Compound & Case & Theory & Mean Fe-O bond length [Å] & Intermolecular d$_{min}$(O···H) [Å] & Closest approach of hydrogen atoms in different molecules [Å] & Closest approach of carbon atoms in different molecules [Å] & Intermolecular d$_{min}$(Fe···C) [Å] \\
\hline
solid Fe(C9H15O2)3 (C9H15O2 has SMILES CCCCC(C(C)=O)=C(C)[O-]) & hypothetical molecular crystal isostructural with its cobalt counterpart, space group P$\bar{1}$, 2 formula units per primitive cell & rev-vdW-DF2 & 2.008 & 2.36 & 2.17 & 3.37 & 4.34 \\